First-principles data

transition-state theory on rev-vdW-DF2//r2SCAN+rVV10 gives the reaction MoF6 → MoF4* + F* + F* at a full inhibitor layer of butanal (bound by butanal → C4H7O* + ½ H2; 5.9 per nm²), less one molecule per cell, on pristine Mo(110) (1.54 nm² supercell, gas pressure 10 Pa) (remark: not checked against measurements; from a constrained structure, not a true saddle; the adsorbed precursor is ionized, so this holds only at about one per cell; the inhibitors move aside, over an unknown barrier; the rate leaves out the wait in a deeper state, so may be far too fast; the top may be a constrained point on the way into the layer; with estimated vibrations) a log10 of the net rate per site in s⁻¹ at 250 °C, ignoring competing reactions of 4.2, a log10 of the net rate per site in s⁻¹ at 400 °C, ignoring competing reactions of 3.1 and a log10 of the net rate per site in s⁻¹ at 550 °C, ignoring competing reactions of 0.4.
r2SCAN+rVV10 predicts that the reaction O-H* + Co(iPr-amd)2 → O-Co(iPr-amd)* + HiPr-amd (Co(iPr-amd)2 = bis(N,N'-diisopropylacetamidinato)cobalt) at a full inhibitor layer of (dimethylamino)trimethylsilane (bound by SiMe3(NMe2) + H* → SiC3H9* + C2H7N; 2.8 per nm²), less one molecule per cell, on amorphous SiO2 film surface with an areal OH density of 4.1/nm² (slab cell with a surface area of 1.45 nm²) (remark: one patch of a glass that a learned potential made; the slab has a lower form) has a H–N distance of the forming or breaking bond in the activated complex of 1.25 Å, a Co–O distance of the forming or breaking bond in the activated complex of 2.67 Å, an O–H distance of the forming or breaking bond in the activated complex of 1.24 Å, a shorter of the two reacting Co-N distances at the TS of 1.95 Å and a reacting Co-N distance at the transition state (longer of two) of 2.39 Å.
transition-state theory on optB88-vdW//r2SCAN+rVV10 predicts that (tert-butylimido)tris(dimethylamido)tantalum adsorbed on a full inhibitor layer of (dimethylamino)trimethylsilane (bound by SiMe3(NMe2) → SiC5H14N* + ½ H2; 1.9 per nm²) on bare Ru(0001) (1.57 nm² cell, gas at 10 Pa) (remark: not checked against measurements; with estimated vibrations) has a lg θ_eq for molecular adsorption at 250 °C, with no reactions considered of -7.5.
r2SCAN+rVV10 gives the reaction [C5H4N]* + Ru(PhEt)(Et-chd) → [C5H4N]Ru(PhEt)* + Et-chd (Ru(PhEt)(Et-chd) = (1-ethyl-1,4-cyclohexadiene)(ethylbenzene)ruthenium) at a full inhibitor layer of pyridine (bound by pyridine → C5H4N* + ½ H2; 4.7 per nm²), less one molecule per cell, on pristine Cu(111) (slab cell with a surface area of 1.48 nm²) (remark: not checked against measurements; from a constrained structure, not a true saddle) a TS energy relative to separated reactants of 1.90 eV and a ΔE‡ (from the adsorbed state) of 2.83 eV.
transition-state theory on optB88-vdW//r2SCAN+rVV10 predicts that the reaction [C7H8N]* + MoCl5 → Cl* + [C7H8N]MoCl4 at a full inhibitor layer of p-toluidine (bound by toluidine → C7H8N* + ½ H2; 5.6 per nm²) on bare TiN(100) (1.78 nm² cell, gas at 10 Pa) (remark: not checked against measurements; from a constrained structure, not a true saddle; the adsorbed precursor is ionized, so this holds only at about one per cell; the final products' energy is unknown; with estimated vibrations) has a log10 of the net rate per site in s⁻¹ at 250 °C, ignoring competing reactions of -69.7, a log10 of the net rate per site in s⁻¹ at 400 °C, ignoring competing reactions of -54.6 and a log10 of the net rate per site in s⁻¹ at 550 °C, ignoring competing reactions of -45.1.
ωB97M-V//r2SCAN+rVV10 predicts that the reaction O-H* + RuCp2 → O-Ru(C5H5)* + CpH (RuCp2 = bis(cyclopentadienyl)ruthenium) on (-111) facet of monoclinic HfO2 bearing 2.3 terminal and 2.3 bridging hydroxyl (OH) groups per square nanometer (slab cell with a surface area of 1.31 nm²) (remark: r2SCAN+rVV10 missed its lab check on barriers; the reference surface relaxed to a lower form) has a ΔE‡ (from the adsorbed state) of 2.28 eV and a TS energy relative to separated reactants of 1.36 eV.
transition-state theory on optB88-vdW//r2SCAN+rVV10 gives the reaction C6H9* + H2 → BuCCH + H* at a full inhibitor layer of 1-hexyne (bound by BuCCH → C6H9* + ½ H2; 5.4 per nm²) on pristine W(110) (1.48 nm² supercell, gas pressure 10 Pa) (remark: r2SCAN+rVV10 missed its lab check on layers' densities and losses; a barrierless path may exist; a higher saddle may lie on the way; a lower path may exist; the loss may only thin the layer; the saddle may be that of another motion) a log10 of the net rate per site in s⁻¹ at 150 °C, ignoring competing reactions of -25.1, a log10 of the net rate per site in s⁻¹ at 250 °C, ignoring competing reactions of -16.7, a log10 of the net rate per site in s⁻¹ at 350 °C, ignoring competing reactions of -12.3 and a log10 of the net rate per site in s⁻¹ at 450 °C, ignoring competing reactions of -9.4.
transition-state theory on HSE06-D3(BJ)//r2SCAN+rVV10 gives bis(ethylcyclopentadienyl)ruthenium adsorbed on (0001)-oriented β-Si3N4 surface functionalized with chlorine at 6.0 atoms/nm² and NH at 6.0 groups/nm² (1.50 nm² supercell, gas pressure 10 Pa) (remark: not checked against measurements) a lg θ_eq for molecular adsorption at 250 °C, with no reactions considered of -7.5.
r2SCAN+rVV10 predicts that the reaction Si-H* + RuO4 → Si-(RuO4·H)* on 2×1 reconstruction of the Si0.5Ge0.5 (100) surface terminated with one hydrogen per dimerized atom (slab cell with a surface area of 1.22 nm²) (remark: not checked against measurements; one random arrangement of the alloy) has an energy of the adsorbed products relative to the separated reactants of -2.94 eV.
r2SCAN+rVV10 gives diethylzinc adsorbed on a full inhibitor layer of (dimethylamino)trimethylsilane (bound by SiMe3(NMe2) + H* → SiC3H9* + C2H7N; 2.7 per nm²), less one molecule per cell, on amorphous Al2O3 with 7.2 OH per nm² (1.11 nm² cell) (remark: one patch of a glass that a learned potential made; the slab has a lower form) a d_min(Zn_molecule–O_surface) of 2.18 Å, a height of the precursor's Zn relative to the undisturbed layer's topmost non-H atom of -1.8 Å and a net molecular charge in the adsorbed state (Bader partitioning) of -0.03 e.
HSE06-D3(BJ)//r2SCAN+rVV10 predicts that the reaction Ru(tmm)(CO)3 → Ru(tmm)(CO)2* + CO (Ru(tmm)(CO)3 = tricarbonyl(trimethylenemethane)ruthenium) at a full inhibitor layer of 3-hexyne (bound by hexyne + H* → C6H11*; 2.7 per nm²) on model native oxide of W: a-WO3, 4.1 OH nm⁻² (slab cell with a surface area of 1.46 nm²) (remark: not checked against measurements; one patch of a glass that a learned potential made) has an energy of the adsorbed products relative to the separated reactants of 1.59 eV and a ΔE, separated reactants → separated products of 1.60 eV.